Q: What does GGA-PBEsol give for rhombohedral TaBiBa₂O₆?
A: The mean electron mass is 0.48 m_e.